## amorphous In-Ga-Zn oxide (In:Ga:Zn = 2:3:1), Ga atom (bonded to 5 O; 3.35 Å from the defect) at interstitial H (charge +1; as a hydroxyl; nearest metals Zn at 2.5 Å, In at 2.7 Å, Zn at 2.7 Å, In at 2.8 Å and Ga at 3.1 Å)
LAK on r2SCAN geometries results
remark: such values missed their lab check; a learned potential made the glass; includes a lasting rearrangement of the glass
quadrupole coupling C_Q of ⁷¹Ga: -12.6 MHz